With HSE06, we obtain for Ge on Zr's site next to a vacancy of O in monoclinic ZrO2 (P21/c) (charge -1, spin 1/2, on the O site with 3 Zr at a mean 2.09 Å, about C1 symmetry, nucleus: Zr with 6 O at 2.04 to 2.28 Å, 2.89 Å from the atom with the most spin) (remark: the isotropic part is numerically unsure by about 3 MHz; the isotropic part lacks core polarization) an A(⁹¹Zr) principal value (smallest in magnitude) of -8.33 MHz, an intermediate-magnitude principal value of the ⁹¹Zr hyperfine tensor of -15.9 MHz and a largest-magnitude principal value of the ⁹¹Zr hyperfine tensor of -44.4 MHz.

With PBEsol on rescaled r2SCAN geometries, we obtain for the V_N–B complex in tantalum nitride (P-62m) (5 Ta around B, vacancy creation plus B insertion, α-boron and elemental N reservoirs) (remark: not checked against measurements) an energy of solution ΔE_sol (ZPE not included) of 2.45 eV.

Calculations on the gas-phase ligand exchange ScCp2Cl + GeH4 → ScHCp2 + GeH3Cl with collision-limit rate theory on PW6B95-D3(BJ)//ωB97X-D3(BJ) (remark: not checked against measurements; no saddle was found, and the real rate may be far lower) yield an upper bound on log10(k_∞/cm³ molecule⁻¹ s⁻¹) at 100 °C of -30.3, an upper bound on log10(k_∞/cm³ molecule⁻¹ s⁻¹) at 200 °C of -25.7, an upper bound on log10(k_∞/cm³ molecule⁻¹ s⁻¹) at 300 °C of -22.7 and an upper bound on log10(k_∞/cm³ molecule⁻¹ s⁻¹) at 400 °C of -20.5.

With r²SCAN, we obtain for a free-standing 0.87 nm diameter [2-1-10] nanowire of Ti (P63/mmc) (10 atoms per repeat, 300 K, current along the wire) (remark: not checked against measurements; magnetic here, unlike the bulk, perhaps spuriously; functionals differ widely on its moments; a lower magnetic state may have been missed) a Sharvin conductance of 6.12 G₀, a specific ballistic conductance G_b/A of 0.804 ×10¹⁵ S/m², a ballistic conductance per area normalized to the bulk value of 1.31, a σ/σ_bulk (same constant τ) of 1.25 and a percentage of ballistic conductance from the spin channel that dominates transport of 50 %.